Computed values

compound & system & method & remark & standard Gibbs energy change at 25 °C [kJ/mol] \\
\hline
the aqueous conversion of [In(C3H7NO2)(OH)(H2O)4]²⁺ (octahedral, singlet, ligand bound by 1 carboxyl O, protonated at amine N) to [In(C3H6NO2)(H2O)4]²⁺ (octahedral, singlet, ligand bound by 1 amine N and 1 carboxyl O) & balanced by liquid water; ligand, in any protonation state: L-alaninate & PBE0-D3(BJ)/SMD//B3LYP-D4 with no outer waters & not checked against measurements & -5.2 \\